Simulation summary

When the (100) surface of KNd2CuS4 in Cmcm (ending in KNd2CuS4 over KNd2CuS4) is calculated with r2SCAN, the specific surface energy is 0.8 J/m². We ran r2SCAN+rVV10 on the (100) Bi2Y6SbTe3 surface in No. 12 (outermost layer Y2BiTe, subsurface Y2SbTe) and found that its specific surface energy is 0.6 J/m². When the (10-11) hcp Cd surface in No. 194 (outermost layer Cd, subsurface Cd) is calculated with r2SCAN, the specific surface energy is 0.6 J/m². Measurements on Cd (phase not stated) find a mean surface energy of 0.675 J/m² (563 to 573 K). We ran r2SCAN+rVV10 on the (0001) SnS2 surface in No. 166 (outermost layer S, subsurface Sn) and found that its specific surface energy is 0.1 J/m². We ran r2SCAN+rVV10 on the (100) Bi2AsS2 surface in No. 12 (outermost layer S, subsurface Bi and As) and found that its specific surface energy is 0.6 J/m². When the (100) half-Heusler BiPdY surface in No. 216 (outermost layer a half-occupied layer of Pd, subsurface YBi) is calculated with r2SCAN, the specific surface energy is 1.0 J/m². We ran r2SCAN on the (101) Cu2CaO4 surface in No. 88 (outermost layer a half-occupied layer of Cu, subsurface Ca) and found that its specific surface energy is 1.6 J/m². When the (100) GaNb5Sb2 surface in No. 140 (outermost layer Nb, subsurface Sb) is calculated with r2SCAN, the specific surface energy is 1.8 J/m². When the (100) CaSi3 surface in No. 139 (outermost layer 4 Si, subsurface Si) is calculated with r2SCAN, the specific surface energy is 0.7 J/m². When the (0001) MoB3 surface in No. 166 (outermost layer a half-occupied layer of Mo, subsurface 3 B) is calculated with r2SCAN, the specific surface energy is 3.4 J/m². When the (0001) surface of BaCuSb in P63/mmc (ending in half a plane of Ba over CuSb) is calculated with r2SCAN+rVV10, the specific surface energy is 1.0 J/m². We ran r2SCAN+rVV10 on the (100) surface of Ca2GaGeP in P21/m (ending in CaP over Ca) and found that its specific surface energy is 0.5 J/m².